DFT results

Within PET-OMat-S (machine-learned potential), Au₃Sn (space group Fm3̄m, no. 225) (remark: without LO-TO splitting) is found to have a highest phonon wavenumber at q = 0 (without LO–TO splitting) of 96 1/cm.
TiIr2Al5 (space group I4/mmm) was studied in r²SCAN+rVV10, where its electronic density of states near the Fermi level (within about 0.2 eV) equals 0.387 states/eV per atom.
NbMoAlC (space group P3̄m1, no. 164) was studied in HSE, where its calculated VBM–CBM gap equals 0.00 eV.
Ti₅Ni₆Cu (space group Immm, no. 71) was studied in PBEsol+DMFT, where its largest paramagnetic-state d-shell local moment at long times equals 0.208 Bohr magnetons, its largest instantaneous d-shell magnetic moment equals 1.643 Bohr magnetons and its effective mass enhancement equals 1.264.
Within GGA-PBEsol, Mn₄Pd₃Ni (space group I4/mmm, no. 139) is found to have an elastic constant C44 of 98.09 GPa, a ν_VRH of 0.344, a polycrystalline longitudinal sound velocity of 5.055 km/s, a polycrystalline transverse sound velocity of 2.464 km/s and a Debye temperature ΘD from the average sound velocity of 343.6 K.
Within r²SCANh, Sn3Ge3Se5Te (space group P4mm) (+1.6% biaxial strain in the (001) plane) is found to have a calculated VBM–CBM gap of 0.72 eV.
Within r²SCAN, Fe₂Pt₃Pd₇ (space group C2/m, no. 12) (in the Fe₂Pt₃Ni₇ lattice) is found to have an electronic density of states near the Fermi level (within about 0.4 eV) of 0.702 states/eV per atom, a spin polarisation near the Fermi level of -24.52 %, a Hill-averaged shear modulus GH of 148.3 GPa, an aggregate Young's modulus Y (VRH) of 405.0 GPa, a max. atomic spin moment ms of 3.345 Bohr magnetons and a ν_VRH of 0.365.
TlTaF₆ (space group R3̄, no. 148) was studied in GGA-PBEsol, where its B0 equals 3 GPa.